[optB86b-vdW] Hf2TiMnAl3 [P6mm, No. 183], +2% uniaxial strain along [11-20]: computed VBM–CBM gap = 0.00 eV